Simulation summary

At the r²SCAN+rVV10 level, one W adatom on free-standing graphene with an alternating N,O rim-substituted divacancy (4 substituted sites) (at the transition state for passing through) shows a distance of the atom from the monolayer mid-plane of 0.21 Å, an electrons lost by W according to Bader charge analysis of 1.81 e, a shortest W–O interatomic distance of 1.81 Å, a shortest W–N interatomic distance of 1.99 Å, a shortest W–C interatomic distance of 2.21 Å and an energy penalty for distorting the sheet of 5.68 eV.
According to r²SCAN+rVV10, a C atom (bonded to H and 2 C; one of 3 alike) of intact adsorbed (benzene)(1,3-cyclohexadiene)ruthenium on clean TiN(100) surface (coverage 0.86 per nm²) (remark: partly dissociated, with a bond stretched by over 18%) has a bond distance R(C–H) of 1.09 Å, a shortest C–C bond length of 1.37 Å, a C-C bond length (max) of 1.44 Å and a height z (z = 0 at the top heavy atom of the adsorbate-free surface) of 2.9 Å.
According to PBE0-D3(BJ)/SMD//B3LYP-D4, the aqueous Si(OH)2O(SiH2O)2 + H3PO4 ring-opening reaction (Si–O scission at Si(OH)2-O, cluster model of strained SiO2) (3 further explicit waters, etchant at 1 mol/L, associative path) (remark: this method missed its lab check) has an overall free-energy barrier ΔG‡ (25 °C, largest climb from the reactants or any earlier minimum) of 69.3 kJ/mol and a log10 of the Eyring rate constant per bond (s⁻¹) at 25 °C and 1 M etchant of 0.7.
According to RPBE//rev-vdW-DF2, SiBr2N(CH3)2 adsorbed on Si-terminated ZrSi2(021) (axes c < a < b) (remark: the same calculation in rev-vdW-DF2 missed its lab check) has a ΔEf (references: CH4(g), NH3(g), SiH4(g), HBr(g), H2(g)) of 0.43 eV.
According to r²SCAN+rVV10, H2O adsorbed on a full inhibitor layer of (dimethylamino)trimethylsilane (bound by SiMe3(NMe2) + H* → SiC3H9* + C2H7N; 2.8 per nm²) on Cu2O(100) with a bridging OH density of 5.6 nm⁻², as a model of the native oxide on Cu (1.43 nm² cell) has a d_min(H_molecule–O_surface) of 1.71 Å, a d_min(O_molecule–H_surface) of 2.02 Å and a net Bader charge of the adsorbed molecule of -0.02 e.
According to r²SCAN-D4//ωB97X-D3(BJ), the gas-phase dissociation Ru(allyl)Br(CO)3 → Ru(allyl)(CO)3 + Br (remark: not checked against measurements) has a bond dissociation energy (BDE) at 0 K of 2.95 eV.
According to r²SCAN, interstitial Ru (Ru_i) diffusion in tetragonal Si2 W1 (space group I4/mmm) has a net atomic charge of Ru from Bader analysis, lowest-energy state of -2.77 e, a m_Ru, lowest-energy state of 0.0 μ_B, a defect-induced volume change upon relaxation, lowest-energy state of 26.5 Å^3, a shortest Ru–Si interatomic distance in the most stable configuration of 2.14 Å and a shortest Ru–W interatomic distance in the most stable configuration of 2.66 Å.
According to r²SCAN+rVV10, wurtzite-type Al0.75Sc0.25N doped with zinc on 2.08% of the cation sites and oxygen on 2.08% of the anion sites (stress-free, one quasi-random Al35Sc12ZnN47O cell, single domain) (remark: not checked against measurements) has an e33 of 2.24 C/m², an e31 of -0.72 C/m², an e15 of -0.29 C/m² and an effective e31 of a clamped film of -1.89 C/m².
At the ωB97M-V//r²SCAN+rVV10 level, the reaction Zn* + F* + SiI4(g) → ZnI* + SiFI3(g) at a top Zn atom (originally bonded to 4 F and 1 O) on fluorinated wurtzite ZnO(10-10), with 11.9 F per nm² (1.34 nm² cell) (remark: not checked against measurements; the surface is metastable, as it has a lower form) shows a ΔE of ligand uptake of -1.45 eV.
According to optB88-vdW//rev-vdW-DF2, adsorbed CCCCC on Si-terminated tetragonal MoSi2(112) (remark: the same calculation in rev-vdW-DF2 missed its lab check; the surface itself rearranges) has a formation energy relative to CH4(g) and H2(g) of 8.40 eV.
According to r²SCAN, an O atom (bonded to 1 Ga and 3 Zn; 3.26 Å from the defect) at an O vacancy (charge 0; the missing O was bonded to 1 In, 1 Ga and 2 Zn; nearest metals Ga at 1.7 Å, Zn at 1.9 Å, Zn at 2.0 Å, In at 2.9 Å and Ga at 3.2 Å) in In-Ga-Zn oxide (amorphous, 4:2:3 metal atomic ratio) (remark: such values missed their lab check; a learned potential made the glass) has a ¹⁷O NMR quadrupolar coupling parameter C_Q of 2.43 MHz and an asymmetry parameter η of the electric field gradient tensor of 0.52.
According to PBEsol on r²SCAN+rVV10 geometries, a free-standing (110) film of 8 cation layers cut from cubic (fluorite, Fm-3m) CeO2 (with 1 H2O taken up on each face per 42 Å² cell) (remark: not checked against measurements; sensitive to the arrangement of H) has a magnitude of the vacuum potential step across the slab of 0.05 eV.
According to PBE0-D3(BJ)//ωB97X-D3(BJ), the gas-phase dissociative electron attachment e⁻ + InMe2(NMe3) → InMe(NMe3) + CH3⁻ (remark: not checked against measurements) has a thermodynamic threshold (T = 0 K) of 1.36 eV.
According to PBE0-D3(BJ), the gas-phase reaction Hf(NEtMe)4 → Hf(NHMe)(NEtMe)3 + C2H4 has a magnitude of the imaginary vibrational frequency at the first-order saddle point of 1021 cm-1, a breaking C-H bond length in the transition state of 1.699 Å, a breaking N-C bond length in the transition state of 1.538 Å and a d(N-H) of the forming bond in the transition state of 1.155 Å.
At the r²SCAN+rVV10 level, zinc blende AlN with Ge on 6.25% of the cation sites and compensating vacancies on 2.08% of the cation sites (stress-free, one quasi-random Al44Ge3N48 cell) (remark: the same calculation in HSE06 missed its lab check) shows a computed E_gap (counting any defect levels) of 2.19 eV.
At the r²SCAN+rVV10 level, a free-standing (110) film of 4 cation layers cut from rutile (P42/mnm) GeO2 (bare) (remark: this method missed its lab check) shows a percent change in the distance between cation planes 1 and 2 with respect to the bulk (counting inward from each surface and averaging the two) of 0.8 % and a percent change in the distance between cation planes 2 and 3 with respect to the bulk (counting inward from each surface and averaging the two) of 0.7 %.
According to r²SCAN with spin–orbit coupling, D022 Al3Ta (D022 structure) (remark: not checked against measurements) has a SF, summed over both spins of 4.00 Å⁻², a mean Fermi velocity vF of 3.81 ×10⁵ m/s and a density of states at the Fermi level of 0.162 states/(eV atom).
At the RPBE ΔSCF on r²SCAN+rVV10 geometries level, a surface Ru atom (bonded to H and 9 Ru, and to C of the adsorbate; 0.2 Å above the adsorbate-free surface's top heavy atom) beside the adsorbed product of the step C5H5* → C5H4* + H* (earlier: Cp is adsorbed alone) on clean Ru(0001) surface (coverage 0.99 per nm²) (remark: its lab check passed, but had no case like this; the product may have lower forms) shows an EB(Ru 3d5/2) (EF = 0, calibrated to one experimental line) of 279.86 eV and a ΔEB(Ru 3d5/2) relative to the substrate line of -0.13 eV.
At the harmonic transition-state theory on optB88-vdW//rev-vdW-DF2 level, the reaction AlH3(N(CH3)3)* → AlH2(N(CH3)3)* + H* on Al/Ni-terminated NiAl(110) precovered with 6.4 Cl per nm² (0.94 nm² cell) (remark: the same calculation in rev-vdW-DF2 missed its lab check on clean surfaces' barriers; the layer rearranges into a higher form than its reference, and a lower one may exist; the search may have missed a lower arrangement of the layer; may be too fast, as any rise to the separated fragments isn't counted) shows a lg(k_fwd/s⁻¹) at 200 °C of 10.5, a lg(k_fwd/s⁻¹) at 300 °C of 11.0, a lg(k_fwd/s⁻¹) at 400 °C of 11.4 and a log10 of the reactive sticking coefficient at 300 °C, neglecting site blocking by the layer of 0.0.
At the CCSD(T)//ωB97X-D3(BJ) level, gaseous PdS (name: palladium monosulfide) (remark: not checked against measurements) shows a vertical ionization potential of 8.59 eV, an AIE of 8.59 eV, an E(neutral) − E(anion) with both at the neutral equilibrium geometry of 1.94 eV, an EA_ad of 1.95 eV and a vertical electron detachment energy of the anion of 1.97 eV.
At the ωB97M-V without VV10//ωB97X-D3(BJ) level, gaseous SiFClBr (name: bromochlorofluorosilyl radical) shows a μ_tot of 0.87 D.
According to rev-vdW-DF2, HBr adsorbed on Si/Ti-terminated C54-TiSi2(131) (axes a < b < c) (remark: this method missed its lab check on binding energies; some starts fell apart, so it may be short-lived) has an adsorption Gibbs free energy ΔG_ads(T, p) at T = 200 °C and p = 10 Pa, harmonic approximation of 0.80 eV, an adsorption Gibbs free energy ΔG_ads(T, p) at T = 300 °C and p = 10 Pa, harmonic approximation of 1.01 eV and an adsorption Gibbs free energy ΔG_ads(T, p) at T = 400 °C and p = 10 Pa, harmonic approximation of 1.22 eV.
At the ωB97X-D3(BJ) level, gaseous Ta(NEtMe)3⁺ (doublet, cation of: tris(ethylmethylamido)tantalum) shows a Ta Hirshfeld charge of 0.67 e, a Hirshfeld charge on each ethylmethylamido ligand of 0.10 e, a Hirshfeld spin population on the Ta atom of 0.96 and a Hirshfeld spin population on each ethylmethylamido ligand of 0.01.
According to PBE0-D3(BJ)//ωB97X-D3(BJ), gaseous Ga(NH2)3 (name: triamidogallium) (remark: not checked against measurements; the ion is at best metastable) has an EA_ad of -0.18 eV and a vertical electron detachment energy of the anion of 0.66 eV.